Simulation summary

DFT-HSE06 predicts that K2Cd2STeSe (Cm) (+0.75% biaxial strain in the (001) plane) has a lattice parameter a of 14.83 Å, a lattice constant b of 4.499 Å, a lattice constant c of 8.117 Å, a mass density of 3.952 g cm⁻³, an average nearest-neighbor distance ⟨dNN⟩ of 2.771 Å and a smallest first-neighbour distance of selenium of 2.723 Å.